{"formula": "osmium monosilicide", "sg": "Pm3̄m", "case": "free-standing 1.03 nm thick (100) film, 7-atomic-layer slab, Si termination on both surfaces, 300 K, current ∥ [010]", "xc": "PBEsol + non-self-consistent spin-orbit coupling on rescaled r2SCAN geometries", "remark": "not checked against measurements; functionals differ widely on its moments", "ballistic conductance per width [G₀/nm]": 11.3, "ballistic conductance per cross-sectional area [×10¹⁵ S/m²]": 0.855, "ratio to the bulk's ballistic conductance per area": 2.41, "ratio to the bulk's conductivity (at the same constant relaxation time)": 1.06}
{"formula": "zinc-blende-type Al₀.₇₅Sc₀.₂₅N alloyed with Mg and Si at cation fractions of 2.08% and 2.08%, respectively", "case": "relaxed lattice parameters and positions (zero stress), one Al₃₄Sc₁₂SiMgN₄₈ SQS, no configurational averaging", "xc": "GGA-PBEsol", "remark": "not checked against measurements", "lattice constant a [Å]": 4.496}
{"formula": "hafnium(IV) carbide", "sg": "Fm3̄m", "case": "F trapped at a vacancy of Hf, F coordinated by 5 Hf and 1 C, host C displaced from the lattice sites", "xc": "r²SCAN", "shortest F-Hf distance [Å]": 2.31, "shortest F-C distance [Å]": 2.76, "distance of F from the nearest ideal C site (a vacated one) [Å]": 0.13, "distance of F from the nearest vacated Hf site [Å]": 2.4}
{"formula": "B impurity at the coincidence-matched Mo(110)/bilayer-graphene heterointerface", "case": "most stable solute position, coverage one atom per 1.12 nm², 16:22 matching of surface cells, rotation 6.2°, graphene strain -0.1% and -2.6%", "xc": "r2SCAN+rVV10", "remark": "an idealized interface, with no sites tried inside the graphene", "shortest B-Mo distance from the solute [Å]": 2.06, "Bader charge of the B solute [e]": -1.06, "Voronoi volume of the B solute [Å³]": 10.3}
{"formula": "SiHCl₃(a) → SiCl₃(a) + H(a) on Ti₅Si₃(0001)-Si/Ti", "xc": "harmonic transition-state theory on optB88-vdW//rev-vdW-DF2", "remark": "the same calculation in rev-vdW-DF2 missed its lab check on barriers; the program warned about an electronic state; it probably has a faster way to split", "log10 of the forward rate constant in s⁻¹ (200 °C)": 9.4, "log10 of the forward rate constant in s⁻¹ (300 °C)": 10.0, "log10 of the forward rate constant in s⁻¹ (400 °C)": 10.4, "log10 of the backward rate constant in s⁻¹ (300 °C, per site at unit coverages)": -2.0, "log10 of the reaction probability per collision from the gas (300 °C)": 0.0}
{"formula": "reaction MoCp(CO)2(NO)* → MoCp(CO)2* + NO* on Mo(111)", "xc": "r2SCAN+rVV10//rev-vdW-DF2", "remark": "the same calculation in rev-vdW-DF2 missed its lab check; an adsorbate's ring lies on the surface, and has nearly left its metal; it probably has a faster way to split", "activation barrier from the adsorbed reactant [eV]": 0.16}
{"formula": "sinoite (disilicon dinitride oxide)", "case": "C_N-P_Si, charge +1, spin 1/2, about C1 symmetry, nucleus: O with 1 P at 1.56 Å and 1 Si at 1.69 Å, 2.63 Å from the atom with the most spin", "xc": "HSE", "principal ¹⁷O hyperfine value (smallest in size) [MHz]": -19.9, "principal ¹⁷O hyperfine value (middle in size) [MHz]": -20.1, "principal ¹⁷O hyperfine value (largest in size) [MHz]": -35.6, "core-polarization part of the isotropic ¹⁷O hyperfine coupling [MHz]": 3.59}
{"formula": "gaseous Cr(tBu-dad)2", "case": "from the crystal with space group P1̄, 4 formula units per primitive cell", "xc": "r2SCAN on an unrelaxed geometry taken from a crystal", "energy of the S = 0 state relative to the S = 1 state [kJ/mol]": 119, "energy of the S = 2 state relative to the S = 1 state [kJ/mol]": 144}
{"formula": "InGaZnO₄ in a low-density amorphous state at 4.75 g/cm³", "case": "O atom (of those within 4 Å) whose 1s level changes most at an O vacancy (charge +2)", "xc": "HSE06 on r2SCAN geometries", "remark": "such values missed their lab check; a learned potential made the glass; some sites aren't minima in HSE06; some sites include a lasting rearrangement of the glass", "size of the quadrupole coupling C_Q of ¹⁷O (mean over 36 sites) [MHz]": 4.63, "size of the quadrupole coupling C_Q of ¹⁷O (lowest of 36 sites) [MHz]": 1.72, "size of the quadrupole coupling C_Q of ¹⁷O (highest of 36 sites) [MHz]": 6.92, "scatter (1σ) of the size of the quadrupole coupling C_Q of ¹⁷O (over 36 sites) [MHz]": 1.60, "size of the quadrupole coupling C_Q of ¹⁷O (mean over the 5 sites where it's bonded to 2 In and 1 Ga) [MHz]": 5.51}
{"formula": "the reaction NbF5* → NbF4* + F* on Si-terminated NbSi2(10-12) precovered with 6.5 CH3 per nm²", "case": "1.53 nm² cell", "xc": "harmonic transition-state theory on RPBE//rev-vdW-DF2", "remark": "the surface itself rearranges; the layer rearranges into a higher form than its reference, and a lower one may exist; may include a further rebuilding of the surface; only an estimate, as no saddle converged; may be too fast, as any rise to the separated fragments isn't counted", "log10 of the reaction probability per collision from the gas (300 °C, if the layer doesn't block it)": -27.8}
{"formula": "a-Si₃N₄ surface at coverages of 4.3 nm⁻² for NH₂ and 4.3 nm⁻² for NH", "case": "etch step (*N)SiF3 + HCl(g) → *NH + SiClF3(g) (HCl breaking the last Si-N back bond; once the site has reacted with 2 HF; the site also has a dative bond to *NH2), initial d(Si–F) = 1.61, 1.61 and 1.63 Å, d(Si–N) = 1.73 and 2.15 Å at the reacting Si, 1.73 Å bond cleaved, 1.16 nm² supercell", "xc": "r2SCAN+rVV10", "remark": "its edge-sharing tetrahedra may be unusually reactive; one patch of a glass that a learned potential made; one site of one small amorphous model; the surface is metastable, as it has a lower form", "zero-point correction to the reaction energy (from the separated reactants to the separated products) [eV]": 0.09}
{"formula": "amorphous SiBCN with 8% H (modelled as Si28B24N54C8H10)", "case": "reaction Si-N + HBr → Si-Br + H-N of one molecule with one Si-N bond, at one 1.76 Å bond picked for a low transition state, with the attacked Si bonded to 4 N, and the leaving N to 1 H and 2 Si at angles of 123° and 123° to the bond", "xc": "r2SCAN+rVV10", "remark": "this method missed its lab check on reaction energies; the glass is a bond-switching model; this glass's gap and easiest reactions may be those of defects; the molecule splits at another bond first; the attacked bond doesn't fully break", "reaction energy (from the free gas and the empty glass, negative if favourable) [eV]": -1.05}